First-principles data

TiN (space group Fm-3m) (on the lattice of HfN) was studied in PBE, where its electronic DOS in a window of about ±0.2 eV centered on the Fermi energy equals 0.559 states/eV per atom, its average vF equals 5.648 10⁵ m/s, its Hill-averaged shear modulus GH equals 101.3 GPa, its Hill-averaged Young's modulus equals 234.6 GPa, its elastic stiffness c11 equals 202.9 GPa and its elastic stiffness c12 equals 70.16 GPa. In experiments on unstrained TiN (Fm-3m), the shear modulus is 210 GPa (polycrystal, 298 K) and the Young's modulus is 440 GPa. In experiments on unstrained TiN (cubic, Fm-3m), the C11 is 625 GPa and the C12 is 171 GPa.